First-principles data

an SnS-type monolayer of GeTe, in a form with no polar shift, on the polar form's lattice / r2SCAN+rVV10 (remark: not checked against measurements; the gap closes, so it's sensitive to the k-mesh) / ΔE vs. the polar structure: 117.62 meV per 4-atom cell
F_Ni defect at a site 3.4 Å under the (100) surface of ferromagnetically ordered Ni / rev-vdW-DF2 (remark: this method missed its lab check on pure metals) / substitutional defect formation energy E_f (F source: gaseous HF − ½ H2, Ni sink: ferromagnetic solid Ni): 2.98 eV / segregation energy relative to the equivalent site 5.2 Å below the surface (negative if this site is favored): 0.01 eV
otherwise hydrogen-covered silicon (001)-(2×1) surface with SB steps in the rebonded configuration, reaction CH3* + H* → CH4(g) (recombinative desorption) at two neighbouring rebonded atoms at a step's foot (Si-CH3 and Ge-H), 4.73 nm² cell / r2SCAN+rVV10 / transition-state interatomic distance of the C–H bond made in the reaction: 1.36 Å / R(Si-C) in the transition-state geometry, bond broken: 2.13 Å / R(Ge-H) in the transition-state geometry, bond broken: 1.97 Å / lower limit of the transition-state imaginary frequency: 1181 cm-1
interstitial Al in amorphous Ge2As3Se5, Fermi level at mid-gap / DD-PBE0 on r2SCAN geometries (remark: not checked against measurements; a learned potential made the glass; the guest binds to a flaw of the glass in some cells) / thermodynamically stable charge state: 1 e
reactant complex of the gas-phase protolysis TaH2(CH3O)Cp2 + CH3OH → TaH(CH3O)2Cp2 + H2, singlet / ωB97M-V//ωB97X-D3(BJ) (remark: not checked against measurements) / enthalpy relative to the separated reactants at 298 K: -46.6 kJ/mol
4H-SiC, F in an interstitial position next to a Si-on-C antisite, on the quasi-cubic site of C, net spin 0 μB at charge +3 and 1 μB at charge +2 / HISS (remark: one charge is never the lowest (negative U); from an extrapolated curve; such barriers missed their lab check, and real ones can be far lower) / non-radiative electron-capture barrier by Marcus theory, starting from charge state +3: 0.06 eV / nonradiative hole capture barrier in the Marcus approximation, charge state +2 before capture: 0.02 eV
amorphous In-Zn oxide (In:Zn = 5:1), In atom (neighbours O at 2.13, 2.20, 2.23, 2.23, 2.28 and 2.39 Å; nearest metal Zn at 2.87 Å; 2.4 Å from the defect) at an O vacancy (charge +2; the missing O was bonded to 4 In; nearest metals In at 1.8 Å, In at 2.4 Å, In at 2.9 Å, In at 3.0 Å and Zn at 3.2 Å) / HSE06 ΔSCF on r2SCAN geometries (remark: not checked against measurements; a learned potential made the glass; without the cell's charged background, about 0.2 eV higher per unit of positive charge) / In 3d core-level binding energy shift relative to the In average in the defect-free film: 0.25 eV
otherwise clean InAs(001)-β2(2×4) surface, reaction C2H5* + H* → C2H6(g) (recombinative desorption) at a threefold atom at the trench's edge and the dimer atom that it bears (In-C2H5 and As-H), 2.96 nm² cell / transition-state theory on RPBE//r2SCAN+rVV10 (remark: r2SCAN+rVV10 missed its lab check on barriers; a higher saddle may lie on the way) / log10 of the rate constant in s⁻¹ at 400 °C: 1.6 / log10 of the rate constant in s⁻¹ at 550 °C: 3.7 / log10 of the rate constant in s⁻¹ at 700 °C: 5.1
rhodium silicide RhSi (Pnma), Rh-site Sb / optB86b-vdW on r2SCAN geometries (remark: not checked against measurements) / Sb impurity formation energy, referenced to bulk Sb and bulk Rh: 3.90 eV
β-ZrF4(100) with one added ZrF4 unit, reaction Zr* + 4 F* + H2(g) → ZrHF3(g) + HF(g) at the added Zr atom (originally bonded to 6 F), 1.54 nm² cell / HSE06-D3(BJ)//r2SCAN+rVV10 (remark: r2SCAN+rVV10 missed its lab check on which materials etch) / energy of the overall reaction per atom removed: 3.70 eV
SiO2(101) surface in the α-cristobalite phase with a silanol number of 4.9 OH/nm² (single silanols), etch step (*O)3Si(NH2) + HCl(g) → (*O)2SiCl(NH2) + *OH (HCl breaking the Si-O back bond), 1.63 nm² cell / transition-state theory on HSE06-D3(BJ)//r2SCAN+rVV10 with a ωB97M-V cluster correction (remark: r2SCAN+rVV10 missed its lab check on barriers; a higher saddle may lie on the way) / base-10 logarithm of the reaction rate in s⁻¹ per unoccupied site, starting from the gaseous reactant at 1 Torr and 25 °C: -19.2 / base-10 logarithm of the reaction rate in s⁻¹ per unoccupied site, starting from the gaseous reactant at 1 Torr and 250 °C: -10.1 / base-10 logarithm of the reaction rate in s⁻¹ per unoccupied site, starting from the gaseous reactant at 1 Torr and 600 °C: -5.2
zircon-type ZrSiO4, vacancy on the O sublattice next to Si-site Al, charge +2, spin 1/2, about C1 symmetry, nucleus: Al with 4 O at 1.69 to 1.85 Å, part of the defect, 2.83 Å from the atom with the most spin / r2SCAN on HSE06 geometries / quadrupole coupling constant CQ(²⁷Al): -18.0 MHz / Voronoi spin population of the atom: -0.001 electrons